Relaxed structures from a DFT study of these cases:
- Sn on Ga's site with added H near the interface of amorphous HfO2 on amorphous InGaZnO4
- Sn on Ga's site near the interface of amorphous HfO2 on amorphous InGaZnO4

They can include metastable forms and reference structures, such as a clean host or a free molecule. Learned potentials proposed many of the starting structures, and made any amorphous part.

A periodic cell (Ga19HHf40In20O160SnZn20, charge +2), relaxed in r2SCAN:
261
Lattice="11 0 0 0 11 0 0 0 26.3517" pbc="T T T"
O 6.075 8.396 0.146
In 1.753 9.435 0.103
O 4.377 5.694 0.434
O 5.328 0.068 0.462
Ga 0.893 4.345 0.745
O 3.396 8.284 0.668
Zn 5.279 2.003 0.947
O 10.551 5.74 0.894
In 9.012 2.616 0.982
O 0.037 8.294 1.011
In 9.908 10.316 1.209
O 7.879 9.736 1.453
Zn 7.197 7.759 1.7
O 7.114 5.518 1.797
In 4.829 9.551 1.75
In 2.026 1.156 1.937
O 0.91 10.402 1.908
Zn 7.281 0.512 2
O 1.847 5.46 2.042
O 6.893 2.519 2.128
O 0.993 2.987 2.137
In 3.652 6.617 2.191
O 3.846 2.226 2.262
Sn 0.378 6.907 2.419
O 9.305 0.984 2.586
O 8.961 7.367 2.567
Zn 6.024 4.138 2.737
O 9.24 3.775 2.826
O 5.405 7.798 2.789
O 3.342 10.536 2.838
Zn 2.923 3.812 2.927
Ga 8.651 5.537 2.852
O 1.935 7.932 3.069
O 5.972 10.919 3.363
O 4.503 4.929 3.468
Ga 1.795 9.731 3.551
Zn 4.345 0.968 3.77
Zn 8.106 2.441 3.92
In 0.186 3.899 3.902
O 10.528 5.932 3.957
O 1.286 0.682 4.126
O 10.452 9.311 4.192
In 10.256 0.557 4.578
O 7.756 5.93 4.556
O 2.067 3.954 4.688
In 9.11 7.675 4.72
In 5.718 7.234 4.767
Ga 6.888 10.405 4.846
O 3.611 6.849 4.924
O 6.707 3.255 5.016
O 7.271 8.654 5.001
H 10.926 9.36 5.043
O 8.223 0.704 5.219
O 10.223 2.673 5.254
O 3.768 1.699 5.431
O 2.208 9.513 5.384
In 3.663 4.852 5.596
Ga 7.24 4.762 5.912
In 2.06 0.618 6.14
Ga 2.993 8.048 6.135
Zn 5.403 2.157 6.16
O 6.012 0.081 6.326
O 5.665 5.669 6.274
O 0.012 10.683 6.499
O 9.873 7.573 6.641
O 4.783 8.449 6.699
Ga 10.645 3.084 7.016
Ga 7.757 0.968 7.114
Zn 0.381 8.757 7.085
O 8.322 4.867 7.399
O 1.842 7.455 7.42
O 0.059 4.802 7.495
Ga 4.906 10.123 7.475
O 1.003 1.918 7.631
O 3.309 4.536 7.611
O 6.495 2.252 7.714
Ga 9.708 6.101 7.698
O 3.166 10.687 7.737
O 9.204 2.161 7.785
Zn 5.579 6.966 7.768
O 8.497 10.559 8.036
Zn 1.747 5.62 8.153
In 10.415 0.401 8.457
O 7.246 7.242 8.692
O 0.605 9.553 8.931
In 7.807 3.457 8.97
O 5.792 10.41 9.028
Zn 2.03 2.272 9.197
Ga 4.21 4.526 9.311
O 4.54 6.435 9.288
In 7.58 9.178 9.269
Ga 2.413 9.997 9.311
O 10.273 6.71 9.397
Zn 5.506 1.373 9.469
O 3.946 2.661 9.552
O 6.107 4.457 10.04
O 3.678 8.889 10.01
O 2.411 5.401 10.13
Ga 10.895 8.371 10.202
O 2.162 0.473 10.309
O 7.188 1.933 10.291
O 10.106 0.93 10.417
O 9.059 3.971 10.581
In 6.348 6.578 10.583
Ga 3.174 7.137 10.581
O 9.252 9.064 10.645
Ga 9.643 5.697 10.826
O 1.346 2.757 10.96
O 1.427 7.911 11.115
O 6.492 8.752 11.088
Ga 4.936 9.822 11.138
O 5.064 0.65 11.316
In 8.334 0.624 11.38
Zn 0.656 0.601 11.585
In 3.399 1.827 11.597
O 8.185 6.427 11.648
Zn 6.742 3.298 11.732
Ga 1.71 4.404 11.665
O 0.012 5.21 11.933
O 4.557 6.733 11.906
O 3.511 3.908 12.13
In 9.863 3.213 12.452
O 0.249 9.916 12.547
In 8.565 8.434 12.594
O 4.221 9.39 12.792
O 7.929 2.149 12.891
Ga 4.468 5.209 12.904
Ga 1.058 8.312 13
O 8.043 10.485 13.04
O 10.763 1.53 13.193
O 6.191 4.51 13.159
O 2.625 0.978 13.32
O 10.386 7.464 13.366
O 2.01 6.659 13.461
Zn 5.496 8.209 13.492
O 1.179 3.89 13.592
Zn 7.761 5.771 13.732
O 7.197 7.596 13.863
O 9.38 4.58 13.991
Zn 10.261 10.695 13.957
Hf 0.217 5.698 14.139
Zn 3.282 10.297 14.162
Hf 1.419 2.093 14.463
Hf 7.408 0.952 14.626
O 4.252 5.489 14.728
O 1.843 8.835 14.735
O 5.639 2.237 15.051
Hf 2.981 7.098 15.274
O 4.687 8.196 15.316
Hf 5.67 4.211 15.396
O 8.956 10.864 15.394
O 0.648 0.294 15.509
O 8.414 2.344 15.722
O 7.333 5.197 15.699
O 6.068 10.818 15.713
O 2.869 2.597 15.828
O 1.635 5.619 15.841
O 0.079 2.779 15.918
O 10.183 6.002 15.914
O 3.329 10.712 16.06
Hf 9.177 4.251 16.202
Hf 4.499 1.249 16.504
Hf 9.987 1.148 16.57
Hf 1.288 9.716 16.696
Hf 5.819 9.03 16.753
O 7.494 8.037 16.892
O 2.385 7.834 17.129
O 10.791 8.25 17.103
O 5.356 4.269 17.326
Hf 0.584 6.4 17.441
Hf 1.743 3.341 17.455
O 10.863 4.318 17.645
O 10.447 10.592 17.828
O 5.07 7.398 17.9
O 5.83 1.473 18.017
O 8.291 4.598 17.976
Hf 6.724 6.091 18.112
Hf 9.016 8.753 18.086
O 3.441 2.261 18.243
O 9.312 1.989 18.299
O 2.213 10.239 18.344
O 2.097 5.112 18.547
O 5.068 9.923 18.497
O 7.93 10.395 18.534
O 0.998 1.963 18.637
Hf 3.526 8.484 18.978
Hf 5.177 3.217 19.13
O 8.1 7.169 19.151
Hf 9.8 3.799 19.304
O 10.575 6.08 19.308
Hf 9.626 0.439 19.619
Hf 2.517 0.835 19.646
Hf 6.266 0.253 19.695
O 5.812 5.282 19.68
O 1.65 7.73 19.655
O 9.962 8.82 19.93
O 6.809 2.515 20.139
O 4.52 1.278 20.353
Hf 1.375 5.732 20.361
O 0.456 0.151 20.596
O 8.627 4.806 20.568
O 4.245 7.593 20.64
O 2.961 9.911 20.593
O 9.636 2.215 20.781
O 4.096 3.839 20.76
O 0.405 4.016 20.753
O 8.059 0.16 20.884
Hf 9.251 6.739 20.854
Hf 0.775 9.091 20.975
O 2.217 1.97 21.36
O 5.927 9.912 21.403
Hf 4.643 5.716 21.544
Hf 7.507 3.537 21.702
O 0.153 6.989 21.733
O 7.839 7.8 21.823
Hf 0.339 2.24 21.869
O 2.542 5.916 21.974
Hf 4.127 9.213 22.219
Hf 4.058 2.342 22.271
O 6.473 5.195 22.264
Hf 7.796 9.766 22.321
O 10.037 9.462 22.446
O 2.055 8.673 22.569
O 4.003 0.217 22.816
O 6.109 2.406 22.83
O 8.917 5.637 22.922
O 5.01 7.384 23.089
O 4.124 4.272 23.206
O 8.631 2.912 23.293
Hf 1.515 6.943 23.42
O 0.551 0.819 23.452
Hf 7.2 6.71 23.507
O 0.318 3.352 23.588
O 8.48 0.089 23.887
O 7.118 8.746 24.055
O 3.108 2.091 24.214
Hf 10.351 10.344 24.186
Hf 9.671 4.4 24.331
O 6.112 0.277 24.492
Hf 7.207 2.008 24.535
O 0.064 5.985 24.561
O 3.898 9.309 24.57
O 2.935 6.341 24.713
Hf 4.13 0.304 24.811
O 0.626 8.586 24.808
O 5.854 5.826 24.864
Hf 1.144 1.989 25.052
Hf 3.989 4.339 25.163
O 8.434 6.41 25.311
Hf 4.55 7.427 25.296
O 5.45 2.877 25.593
O 8.121 3.686 25.657
O 9.235 9.224 25.652
Hf 7.234 9.987 25.688
Hf 10.154 7.302 25.786
O 10.898 0.447 25.94
O 2.214 3.672 25.99
O 10.656 3.224 26.087
O 2.484 0.492 26.183
O 7.95 1.01 26.336
Zn 7 5.207 26.271

A periodic cell (Ga19HHf40In20O160SnZn20, charge +2), relaxed in HSE06:
261
Lattice="11 0 0 0 11 0 0 0 26.3517" pbc="T T T"
O 7.844 0.96 0.067
O 6.054 8.344 0.144
In 1.799 9.346 0.154
O 4.5 5.558 0.325
O 5.207 0.025 0.478
Ga 0.987 4.343 0.708
O 3.405 8.17 0.719
In 9.422 2.22 0.804
O 10.632 5.683 0.873
Zn 5.259 1.97 0.976
O 0.181 8.147 1.095
O 7.731 9.651 1.56
Zn 7.124 7.616 1.673
In 1.957 1.089 1.845
O 7.066 5.451 1.819
In 4.782 9.516 1.791
In 9.798 9.816 1.77
O 0.85 10.357 1.841
Zn 7.254 0.514 2.021
O 1.961 5.457 2.017
In 3.846 6.427 2.006
O 0.939 2.946 2.064
O 3.725 2.146 2.233
O 6.651 2.389 2.339
Sn 0.414 6.73 2.428
O 8.969 7.296 2.47
O 9.284 0.892 2.575
O 9.212 3.679 2.741
Ga 8.644 5.455 2.833
O 5.347 7.729 2.796
Zn 6.041 4.097 2.926
O 3.21 10.426 2.866
Zn 2.905 3.715 2.977
O 1.813 7.902 3.29
O 5.866 10.817 3.363
O 4.437 4.927 3.505
Ga 1.565 9.802 3.638
Zn 4.245 0.89 3.739
Zn 8.069 2.419 3.845
In 0.107 3.753 3.851
O 10.512 5.815 3.908
O 10.31 9.395 3.882
H 2.383 7.474 4.01
O 1.205 0.685 4.124
O 7.803 5.966 4.523
In 10.174 0.443 4.638
In 9.119 7.763 4.62
O 1.984 3.989 4.659
In 5.64 7.337 4.787
Ga 6.827 10.422 4.845
O 6.683 3.344 4.995
O 3.444 6.962 4.963
O 7.245 8.674 4.98
O 8.142 0.732 5.205
O 10.198 2.609 5.263
O 3.728 1.67 5.41
O 2.031 9.492 5.471
In 3.551 4.937 5.572
Ga 7.221 4.853 5.879
In 1.997 0.662 6.145
Zn 5.38 2.197 6.1
O 5.618 5.77 6.196
O 5.968 0.114 6.32
Ga 2.957 8.138 6.298
O 9.885 7.574 6.53
O 10.93 10.786 6.522
O 4.763 8.501 6.689
Zn 0.344 8.856 6.879
Ga 10.621 3.08 7
Ga 7.718 1.013 7.105
O 8.27 4.934 7.388
O 0.032 4.804 7.456
O 1.784 7.489 7.502
Ga 4.879 10.185 7.482
O 0.99 1.953 7.634
O 3.297 4.599 7.575
Ga 9.71 6.125 7.619
O 6.461 2.295 7.685
O 3.115 10.664 7.707
O 9.167 2.202 7.795
Zn 5.563 6.99 7.763
O 8.441 10.607 8.04
Zn 1.703 5.635 8.166
In 10.358 0.418 8.473
O 7.193 7.315 8.696
In 7.77 3.497 8.948
O 0.561 9.578 8.87
O 5.757 10.454 9.026
Zn 2.007 2.285 9.206
Ga 4.184 4.57 9.296
O 4.5 6.475 9.264
O 10.226 6.69 9.35
In 7.548 9.23 9.282
Ga 2.353 10.011 9.298
Zn 5.477 1.42 9.477
O 3.918 2.714 9.54
O 6.086 4.519 10.004
O 3.63 8.929 10.022
O 2.398 5.413 10.127
Ga 10.873 8.352 10.096
O 2.132 0.495 10.291
O 7.154 1.986 10.288
O 10.068 0.943 10.421
O 8.975 3.991 10.622
In 6.319 6.633 10.571
Ga 3.146 7.164 10.566
O 9.25 9.051 10.605
Ga 9.601 5.711 10.81
O 1.343 2.778 10.973
O 1.382 7.925 11.069
O 6.46 8.8 11.077
Ga 4.895 9.855 11.138
O 5.008 0.681 11.301
In 8.302 0.709 11.393
Zn 0.628 0.625 11.579
In 3.368 1.866 11.594
O 8.158 6.471 11.624
Zn 6.786 3.395 11.715
Ga 1.694 4.428 11.668
O 10.98 5.219 11.911
O 4.534 6.749 11.873
O 3.487 3.935 12.15
In 9.856 3.259 12.484
In 8.582 8.478 12.557
O 0.254 9.948 12.558
O 4.228 9.424 12.808
O 7.927 2.2 12.901
Ga 4.458 5.243 12.894
Ga 1.037 8.332 12.966
O 8.039 10.527 13.014
O 10.759 1.575 13.199
O 6.185 4.563 13.16
O 2.612 1.02 13.319
O 1.996 6.701 13.434
O 10.373 7.493 13.354
Zn 5.534 8.3 13.527
O 1.15 3.927 13.597
Zn 7.753 5.832 13.754
O 7.234 7.667 13.851
O 9.373 4.624 14
Zn 10.286 10.731 13.97
Hf 0.21 5.741 14.134
Zn 3.25 10.335 14.155
Hf 1.413 2.129 14.47
Hf 7.415 0.975 14.632
O 4.25 5.521 14.718
O 1.836 8.859 14.733
O 5.651 2.262 15.063
Hf 2.983 7.143 15.254
O 4.708 8.214 15.336
Hf 5.667 4.24 15.391
O 8.958 10.888 15.387
O 0.654 0.312 15.518
O 8.431 2.359 15.73
O 7.333 5.215 15.71
O 6.081 10.832 15.719
O 2.866 2.616 15.841
O 1.636 5.68 15.81
O 0.087 2.781 15.939
O 10.194 6.014 15.922
O 3.332 10.742 16.06
Hf 9.186 4.268 16.203
Hf 4.519 1.259 16.511
Hf 9.992 1.15 16.58
Hf 1.31 9.729 16.708
Hf 5.848 9.036 16.776
O 7.523 8.046 16.932
O 2.408 7.852 17.126
O 10.815 8.253 17.134
O 5.374 4.261 17.321
Hf 0.607 6.402 17.437
Hf 1.761 3.331 17.479
O 10.887 4.328 17.647
O 10.469 10.593 17.829
O 5.105 7.401 17.906
O 5.848 1.451 18.029
O 8.317 4.601 17.977
Hf 6.762 6.1 18.123
Hf 9.052 8.745 18.129
O 3.471 2.255 18.248
O 9.342 1.975 18.316
O 2.251 10.234 18.354
O 2.113 5.127 18.535
O 5.102 9.908 18.518
O 7.966 10.39 18.57
O 1.034 1.96 18.664
Hf 3.552 8.478 18.991
Hf 5.224 3.195 19.118
O 8.141 7.162 19.179
Hf 9.833 3.78 19.305
O 10.604 6.092 19.323
Hf 9.661 0.415 19.642
Hf 6.31 0.233 19.73
Hf 2.554 0.82 19.656
O 5.845 5.27 19.673
O 1.682 7.737 19.675
O 9.994 8.883 19.976
O 6.835 2.474 20.153
O 4.552 1.244 20.359
Hf 1.397 5.734 20.356
O 0.499 0.153 20.617
O 8.662 4.77 20.573
O 2.987 9.892 20.607
O 4.162 3.806 20.747
O 0.445 3.999 20.722
O 4.279 7.58 20.652
O 9.669 2.202 20.787
O 8.106 0.146 20.925
Hf 9.282 6.7 20.883
Hf 0.816 9.09 21.015
O 2.273 1.962 21.369
O 5.985 9.899 21.438
Hf 4.703 5.68 21.531
Hf 7.544 3.498 21.713
O 0.194 7.004 21.736
Hf 0.386 2.212 21.848
O 7.906 7.81 21.841
O 2.578 5.893 21.964
O 6.539 5.182 22.246
Hf 4.183 9.189 22.214
Hf 4.128 2.296 22.259
Hf 7.886 9.761 22.38
O 2.097 8.654 22.595
O 10.059 9.522 22.575
O 4.026 0.182 22.829
O 6.164 2.361 22.854
O 8.991 5.654 22.895
O 5.093 7.366 23.092
O 4.192 4.249 23.152
O 8.656 2.927 23.315
Hf 1.575 6.917 23.41
O 0.606 0.804 23.454
O 0.369 3.363 23.53
Hf 7.293 6.682 23.513
O 8.502 0.098 23.998
O 7.269 8.702 24.122
O 3.243 2.107 24.247
Hf 10.384 10.412 24.338
Hf 9.702 4.402 24.356
O 6.128 0.222 24.545
Hf 7.254 1.958 24.575
O 0.113 6.019 24.557
O 3.947 9.24 24.564
O 2.991 6.301 24.699
Hf 4.144 0.233 24.824
O 5.98 5.789 24.84
O 0.638 8.636 24.882
Hf 1.186 2.059 24.985
Hf 4.06 4.234 25.099
Hf 4.631 7.362 25.225
O 8.54 6.287 25.32
O 5.551 2.887 25.641
O 8.25 3.541 25.713
Hf 10.203 7.28 25.819
Hf 7.267 9.95 25.764
O 10.778 0.818 25.93
O 9.31 9.245 25.869
O 10.776 3.364 25.979
O 2.314 3.639 26.002
O 2.41 0.392 26.11
Zn 7.031 4.991 26.284

A periodic cell (Ga19HHf40In20O160SnZn20, charge +2), relaxed in HSE06:
261
Lattice="11 0 0 0 11 0 0 0 26.3517" pbc="T T T"
O 7.834 0.987 0.072
O 6.04 8.361 0.134
In 1.793 9.339 0.141
O 4.511 5.571 0.336
O 5.189 0.052 0.469
Ga 0.938 4.307 0.723
O 3.425 8.193 0.676
In 9.444 2.176 0.815
Zn 5.261 1.998 0.989
O 10.47 5.632 1.032
O 0.245 8.052 1.064
O 7.68 9.687 1.546
Zn 7.074 7.575 1.639
O 7.147 5.423 1.729
In 4.805 9.534 1.793
In 9.757 9.713 1.809
O 0.826 10.293 1.826
In 1.931 1.042 1.874
O 1.954 5.417 1.924
Zn 7.259 0.545 2.04
In 3.811 6.48 1.991
O 0.919 2.904 2.055
O 3.699 2.136 2.217
Ga 8.921 5.438 2.308
O 6.64 2.416 2.364
O 8.902 7.365 2.38
Sn 0.556 6.756 2.487
O 9.29 0.819 2.594
O 9.239 3.61 2.653
O 5.333 7.731 2.807
Zn 2.943 3.733 2.933
O 3.214 10.425 2.852
Zn 6.144 4.187 2.965
O 2.004 7.823 3.262
O 5.854 10.84 3.365
O 4.46 4.96 3.496
Ga 1.608 9.689 3.61
Zn 4.237 0.91 3.732
In 0.093 3.731 3.83
O 10.447 5.81 3.811
Zn 8.084 2.433 3.853
O 10.359 9.281 3.877
O 1.208 0.621 4.104
H 2.791 7.224 4.302
O 7.643 6.032 4.549
In 10.178 0.373 4.607
O 1.976 4.077 4.579
In 9.09 7.645 4.56
In 5.781 7.25 4.756
Ga 6.828 10.423 4.832
O 6.695 3.34 5.004
O 3.44 6.931 5.05
O 7.282 8.697 4.968
O 8.152 0.725 5.203
O 10.2 2.588 5.241
O 3.708 1.714 5.403
O 2.041 9.456 5.464
In 3.583 4.838 5.587
Ga 7.204 4.858 5.892
In 1.994 0.621 6.12
Zn 5.392 2.173 6.092
O 5.553 5.715 6.23
O 5.956 0.116 6.304
Ga 2.975 8.175 6.377
O 9.892 7.515 6.484
O 10.925 10.753 6.502
O 4.789 8.482 6.694
Zn 0.317 8.818 6.841
Ga 10.623 3.052 6.983
Ga 7.731 1.001 7.096
O 0.033 4.776 7.442
O 8.265 4.916 7.392
O 1.782 7.483 7.53
Ga 4.9 10.168 7.477
O 0.994 1.921 7.612
O 3.264 4.554 7.585
Ga 9.712 6.099 7.607
O 6.467 2.274 7.685
O 3.116 10.602 7.678
O 9.174 2.183 7.788
Zn 5.556 6.968 7.764
O 8.438 10.588 8.034
Zn 1.693 5.619 8.166
In 10.36 0.391 8.46
O 7.185 7.297 8.697
In 7.77 3.479 8.947
O 0.555 9.559 8.854
O 5.763 10.441 9.025
Zn 2.007 2.267 9.187
Ga 4.174 4.549 9.299
O 4.488 6.451 9.261
O 10.226 6.669 9.338
In 7.549 9.212 9.279
Ga 2.348 9.984 9.288
Zn 5.482 1.404 9.475
O 3.919 2.691 9.537
O 6.081 4.501 10.006
O 3.63 8.911 10.017
O 2.388 5.396 10.128
Ga 10.873 8.332 10.081
O 2.132 0.476 10.269
O 7.154 1.972 10.29
O 10.068 0.923 10.408
O 8.975 3.976 10.617
In 6.313 6.616 10.57
Ga 3.14 7.146 10.563
O 9.252 9.03 10.598
Ga 9.599 5.696 10.802
O 1.348 2.756 10.961
O 1.379 7.915 11.062
O 6.458 8.786 11.076
Ga 4.892 9.837 11.137
O 5.007 0.663 11.299
In 8.307 0.699 11.39
Zn 0.629 0.619 11.566
In 3.367 1.849 11.584
O 8.156 6.456 11.62
Zn 6.775 3.382 11.713
Ga 1.689 4.407 11.664
O 10.976 5.205 11.908
O 4.529 6.735 11.869
O 3.487 3.92 12.143
In 9.845 3.253 12.487
In 8.58 8.464 12.551
O 0.261 9.948 12.557
O 4.222 9.409 12.806
O 7.921 2.189 12.9
Ga 4.452 5.23 12.892
Ga 1.035 8.328 12.96
O 8.054 10.517 13.014
O 10.758 1.571 13.192
O 6.18 4.553 13.16
O 2.611 1.013 13.314
O 10.373 7.486 13.347
O 1.994 6.7 13.434
Zn 5.531 8.289 13.527
O 1.154 3.921 13.593
Zn 7.749 5.822 13.748
O 7.231 7.657 13.845
O 9.372 4.62 14
Zn 10.277 10.727 13.962
Hf 0.211 5.736 14.13
Zn 3.246 10.328 14.151
Hf 1.412 2.122 14.466
Hf 7.414 0.973 14.633
O 4.246 5.516 14.716
O 1.832 8.855 14.735
O 5.649 2.261 15.068
Hf 2.98 7.141 15.254
O 4.707 8.208 15.337
Hf 5.664 4.239 15.392
O 8.957 10.889 15.388
O 0.652 0.31 15.517
O 8.43 2.359 15.728
O 7.332 5.212 15.706
O 6.079 10.831 15.718
O 2.864 2.611 15.839
O 1.636 5.676 15.811
O 0.087 2.782 15.937
O 10.194 6.014 15.917
O 3.332 10.737 16.057
Hf 9.184 4.269 16.202
Hf 4.515 1.257 16.512
Hf 9.992 1.151 16.579
Hf 1.31 9.729 16.707
Hf 5.844 9.036 16.776
O 7.521 8.051 16.934
O 2.405 7.851 17.128
O 10.812 8.255 17.136
O 5.373 4.269 17.324
Hf 0.603 6.403 17.435
Hf 1.759 3.335 17.475
O 10.885 4.332 17.645
O 10.467 10.596 17.832
O 5.102 7.403 17.909
O 5.844 1.454 18.029
O 8.316 4.608 17.977
Hf 6.76 6.103 18.126
Hf 9.05 8.75 18.133
O 3.467 2.26 18.247
O 9.341 1.982 18.313
O 2.251 10.241 18.353
O 2.111 5.129 18.537
O 5.1 9.911 18.519
O 7.965 10.396 18.576
O 1.031 1.968 18.666
Hf 3.549 8.483 18.99
Hf 5.218 3.2 19.118
O 8.137 7.167 19.181
Hf 9.834 3.788 19.305
O 10.606 6.095 19.326
Hf 9.658 0.426 19.642
Hf 6.307 0.239 19.731
Hf 2.547 0.827 19.66
O 5.847 5.274 19.678
O 1.679 7.743 19.68
O 9.995 8.875 19.982
O 6.83 2.478 20.152
O 4.546 1.25 20.361
Hf 1.4 5.74 20.357
O 0.497 0.157 20.616
O 8.662 4.778 20.573
O 4.273 7.585 20.649
O 2.976 9.897 20.611
O 4.162 3.814 20.749
O 0.444 4.008 20.726
O 9.671 2.209 20.781
O 8.104 0.156 20.929
Hf 9.281 6.711 20.885
Hf 0.816 9.096 21.018
O 2.269 1.97 21.376
O 5.98 9.911 21.442
Hf 4.705 5.693 21.536
Hf 7.538 3.51 21.706
O 0.191 7.007 21.749
O 7.904 7.823 21.844
Hf 0.382 2.227 21.853
O 2.573 5.902 21.971
Hf 4.178 9.2 22.216
Hf 4.128 2.304 22.261
O 6.544 5.196 22.25
Hf 7.881 9.77 22.384
O 2.092 8.652 22.603
O 10.049 9.54 22.578
O 4.017 0.198 22.83
O 6.163 2.38 22.862
O 9.008 5.676 22.891
O 4.184 4.257 23.149
O 5.09 7.384 23.081
O 8.667 2.936 23.293
Hf 1.561 6.919 23.418
O 0.608 0.808 23.455
O 0.371 3.373 23.535
Hf 7.302 6.695 23.525
O 8.498 0.114 24.011
O 7.274 8.719 24.132
O 3.264 2.126 24.271
Hf 10.384 10.423 24.34
Hf 9.685 4.421 24.361
O 3.947 9.248 24.537
O 6.118 0.256 24.553
Hf 7.277 1.969 24.563
O 0.134 6.012 24.639
O 2.991 6.297 24.699
Hf 4.131 0.235 24.829
O 5.965 5.817 24.822
O 0.611 8.644 24.869
Hf 1.184 2.068 24.987
Hf 4.012 4.261 25.092
Hf 4.632 7.381 25.214
O 8.546 6.287 25.305
O 5.579 2.994 25.688
O 8.252 3.544 25.684
Hf 10.171 7.299 25.831
Hf 7.256 9.978 25.776
O 10.77 0.839 25.924
O 9.31 9.254 25.896
O 10.755 3.377 25.977
O 2.282 3.651 25.995
O 2.39 0.387 26.101
Zn 6.839 4.823 26.252
